Compound  Symmetry  Case  Method  Remark  Result
Au2Ga  Cmc21  r2SCAN structure, axes a < c < b  DFT (r2SCAN)  -  ballistic conductance per unit area across the (111) plane 0.311 ×10¹⁵ S/m²
LuZnSn2  P4/nmm  r2SCAN structure  LAK  -  ballistic conductance per unit area across the (001) plane 0.408 ×10¹⁵ S/m²; ballistic conductance per unit area across the (100) plane 0.585 ×10¹⁵ S/m²; ballistic conductance per unit area across the (110) plane 0.538 ×10¹⁵ S/m²; ballistic conductance per unit area across the (101) plane 0.562 ×10¹⁵ S/m²; ballistic conductance per unit area across the (111) plane 0.531 ×10¹⁵ S/m²
Al6Re  Cmcm  relaxed using the r2SCAN functional, b the shortest axis and c the longest  r2SCAN with spin–orbit coupling  -  ballistic conductance per unit area across the (111) plane 0.254 ×10¹⁵ S/m²
δ-Ni2Al3  -  DFT-r2SCAN optimised crystal structure  LAK  -  ballistic conductance per unit area across the (0001) plane 0.402 ×10¹⁵ S/m²; ballistic conductance per unit area across the (10-10) plane 0.554 ×10¹⁵ S/m²; ballistic conductance per unit area across the (11-20) plane 0.550 ×10¹⁵ S/m²; ballistic conductance per unit area across the (10-11) plane 0.521 ×10¹⁵ S/m²
KHg2  Imma  r2SCAN-relaxed structure, a < b < c  DFT (r2SCAN)  -  ballistic conductance per unit area across the (111) plane 0.416 ×10¹⁵ S/m²
Rh2B  Pnma  relaxed using the r2SCAN functional, b the shortest axis and c the longest  hybrid DFT (HSE06)  -  ballistic conductance per unit area across the (001) plane 0.434 ×10¹⁵ S/m²; ballistic conductance per unit area across the (100) plane 0.568 ×10¹⁵ S/m²; ballistic conductance per unit area across the (010) plane 0.638 ×10¹⁵ S/m²; ballistic conductance per unit area across the (110) plane 0.621 ×10¹⁵ S/m²; ballistic conductance per unit area across the (101) plane 0.553 ×10¹⁵ S/m²; ballistic conductance per unit area across the (011) plane 0.606 ×10¹⁵ S/m²
RhPb2  I4/mcm  DFT-r2SCAN optimised crystal structure  hybrid DFT (HSE06)  -  ballistic conductance per unit area across the (001) plane 0.417 ×10¹⁵ S/m²; ballistic conductance per unit area across the (100) plane 0.523 ×10¹⁵ S/m²; ballistic conductance per unit area across the (110) plane 0.512 ×10¹⁵ S/m²; ballistic conductance per unit area across the (101) plane 0.459 ×10¹⁵ S/m²; ballistic conductance per unit area across the (111) plane 0.466 ×10¹⁵ S/m²
Sr10Al4Si6O  Immm  r2SCAN-relaxed structure, a < b < c  DFT (PBEsol)  -  ballistic conductance per unit area across the (001) plane 0.0270 ×10¹⁵ S/m²; ballistic conductance per unit area across the (100) plane 0.137 ×10¹⁵ S/m²; ballistic conductance per unit area across the (010) plane 0.0265 ×10¹⁵ S/m²; ballistic conductance per unit area across the (110) plane 0.129 ×10¹⁵ S/m²; ballistic conductance per unit area across the (101) plane 0.132 ×10¹⁵ S/m²; ballistic conductance per unit area across the (011) plane 0.0287 ×10¹⁵ S/m²
MgNi2P  Pnma  r2SCAN-optimized geometry, lattice parameters a > b > c  DFT (PBEsol)  -  ballistic conductance per unit area across the (001) plane 0.340 ×10¹⁵ S/m²; ballistic conductance per unit area across the (100) plane 0.225 ×10¹⁵ S/m²; ballistic conductance per unit area across the (010) plane 0.332 ×10¹⁵ S/m²; ballistic conductance per unit area across the (110) plane 0.278 ×10¹⁵ S/m²; ballistic conductance per unit area across the (101) plane 0.323 ×10¹⁵ S/m²; ballistic conductance per unit area across the (011) plane 0.352 ×10¹⁵ S/m²
LuNiBC  P4/nmm  DFT-r2SCAN optimised crystal structure  hybrid DFT (HSE06)  -  ballistic conductance per unit area across the (001) plane 0.326 ×10¹⁵ S/m²; ballistic conductance per unit area across the (100) plane 0.304 ×10¹⁵ S/m²; ballistic conductance per unit area across the (110) plane 0.328 ×10¹⁵ S/m²; ballistic conductance per unit area across the (101) plane 0.312 ×10¹⁵ S/m²; ballistic conductance per unit area across the (111) plane 0.329 ×10¹⁵ S/m²
Pd3Si  Pnma  r2SCAN structure, axes c < a < b  DFT (PBEsol)  -  ballistic conductance per unit area across the (111) plane 0.243 ×10¹⁵ S/m²
hcp Ru  P63/mmc  -  RPBE  not checked against measurements  ballistic conductance per unit area across the (0001) plane 1.64 ×10¹⁵ S/m²; ballistic conductance per unit area across the (10-10) plane 1.38 ×10¹⁵ S/m²; ballistic conductance per unit area across the (11-20) plane 1.44 ×10¹⁵ S/m²; ballistic conductance per unit area across the (10-11) plane 1.59 ×10¹⁵ S/m²; ⟨G/A⟩ in the ballistic limit, averaged over all plane normals 1.59 ×10¹⁵ S/m²
YPd  Cmcm  r2SCAN cell and atomic positions, with b > c > a  DFT (PBEsol)  -  ballistic conductance per unit area across the (001) plane 0.738 ×10¹⁵ S/m²; ballistic conductance per unit area across the (100) plane 0.557 ×10¹⁵ S/m²; ballistic conductance per unit area across the (010) plane 0.413 ×10¹⁵ S/m²; ballistic conductance per unit area across the (110) plane 0.563 ×10¹⁵ S/m²; ballistic conductance per unit area across the (101) plane 0.684 ×10¹⁵ S/m²; ballistic conductance per unit area across the (011) plane 0.695 ×10¹⁵ S/m²
Pd2Tl  Pnma  relaxed using the r2SCAN functional, b the shortest axis and c the longest  hybrid DFT (HSE06)  -  ballistic conductance per unit area across the (111) plane 0.531 ×10¹⁵ S/m²
ZrPdSi  Pnma  relaxed using the r2SCAN functional, b the shortest axis and c the longest  DFT (r2SCAN)  -  ballistic conductance per unit area across the (111) plane 0.0552 ×10¹⁵ S/m²
r-TiAl2  -  DFT-r2SCAN optimised crystal structure  LAK  -  ballistic conductance per unit area across the (001) plane 0.259 ×10¹⁵ S/m²; ballistic conductance per unit area across the (100) plane 0.402 ×10¹⁵ S/m²; ballistic conductance per unit area across the (110) plane 0.413 ×10¹⁵ S/m²; ballistic conductance per unit area across the (101) plane 0.399 ×10¹⁵ S/m²; ballistic conductance per unit area across the (111) plane 0.412 ×10¹⁵ S/m²
ReCoB  Pnma  relaxed using the r2SCAN functional, b the shortest axis and c the longest  DFT (PBEsol)  -  ballistic conductance per unit area across the (001) plane 0.495 ×10¹⁵ S/m²; ballistic conductance per unit area across the (100) plane 0.409 ×10¹⁵ S/m²; ballistic conductance per unit area across the (010) plane 0.766 ×10¹⁵ S/m²; ballistic conductance per unit area across the (110) plane 0.695 ×10¹⁵ S/m²; ballistic conductance per unit area across the (101) plane 0.448 ×10¹⁵ S/m²; ballistic conductance per unit area across the (011) plane 0.714 ×10¹⁵ S/m²
Hf2Pd  I4/mmm  DFT-r2SCAN optimised crystal structure  LAK  -  ballistic conductance per unit area across the (001) plane 0.569 ×10¹⁵ S/m²; ballistic conductance per unit area across the (100) plane 0.632 ×10¹⁵ S/m²; ballistic conductance per unit area across the (110) plane 0.618 ×10¹⁵ S/m²; ballistic conductance per unit area across the (101) plane 0.628 ×10¹⁵ S/m²; ballistic conductance per unit area across the (111) plane 0.620 ×10¹⁵ S/m²
TiPdSi  Pnma  relaxed using the r2SCAN functional, b the shortest axis and c the longest  hybrid DFT (HSE06)  -  ballistic conductance per unit area across the (001) plane 0.0564 ×10¹⁵ S/m²; ballistic conductance per unit area across the (100) plane 0.0459 ×10¹⁵ S/m²; ballistic conductance per unit area across the (010) plane 0.0662 ×10¹⁵ S/m²; ballistic conductance per unit area across the (110) plane 0.0625 ×10¹⁵ S/m²; ballistic conductance per unit area across the (101) plane 0.0479 ×10¹⁵ S/m²; ballistic conductance per unit area across the (011) plane 0.0646 ×10¹⁵ S/m²
B2 AuZn  Pm-3m  -  r2SCAN with spin–orbit coupling  not checked against measurements; the lattice has imaginary phonons at 295 K in one or more functionals  ballistic conductance per unit area across the (001) plane 0.898 ×10¹⁵ S/m²; ballistic conductance per unit area across the (110) plane 0.882 ×10¹⁵ S/m²; ballistic conductance per unit area across the (111) plane 0.918 ×10¹⁵ S/m²; ⟨G/A⟩ in the ballistic limit, averaged over all plane normals 0.894 ×10¹⁵ S/m²
LuNiC2  Amm2  -  r2SCAN with spin–orbit coupling  not checked against measurements; the lattice has imaginary phonons at 295 K in one or more functionals  ballistic conductance per unit area across the (001) plane 0.172 ×10¹⁵ S/m²; ballistic conductance per unit area across the (100) plane 0.584 ×10¹⁵ S/m²; ballistic conductance per unit area across the (010) plane 0.265 ×10¹⁵ S/m²; ballistic conductance per unit area across the (110) plane 0.469 ×10¹⁵ S/m²; ballistic conductance per unit area across the (101) plane 0.510 ×10¹⁵ S/m²; ballistic conductance per unit area across the (011) plane 0.236 ×10¹⁵ S/m²
YAgPb  P-62m  DFT-r2SCAN optimised crystal structure  LAK  -  ballistic conductance per unit area across the (0001) plane 0.0912 ×10¹⁵ S/m²; ballistic conductance per unit area across the (10-10) plane 0.0531 ×10¹⁵ S/m²; ballistic conductance per unit area across the (11-20) plane 0.0529 ×10¹⁵ S/m²; ballistic conductance per unit area across the (10-11) plane 0.0844 ×10¹⁵ S/m²
CuAl2-type AgIn2  -  DFT-r2SCAN optimised crystal structure  LAK  -  ballistic conductance per unit area across the (001) plane 0.824 ×10¹⁵ S/m²; ballistic conductance per unit area across the (100) plane 0.795 ×10¹⁵ S/m²; ballistic conductance per unit area across the (110) plane 0.730 ×10¹⁵ S/m²; ballistic conductance per unit area across the (101) plane 0.778 ×10¹⁵ S/m²; ballistic conductance per unit area across the (111) plane 0.792 ×10¹⁵ S/m²
BaCu2P4  Fddd  r2SCAN structure, axes a < b < c  r2SCAN with spin–orbit coupling  -  ballistic conductance per unit area across the (001) plane 0.0738 ×10¹⁵ S/m²; ballistic conductance per unit area across the (100) plane 0.0705 ×10¹⁵ S/m²; ballistic conductance per unit area across the (010) plane 0.0772 ×10¹⁵ S/m²; ballistic conductance per unit area across the (110) plane 0.0762 ×10¹⁵ S/m²; ballistic conductance per unit area across the (101) plane 0.0716 ×10¹⁵ S/m²; ballistic conductance per unit area across the (011) plane 0.0797 ×10¹⁵ S/m²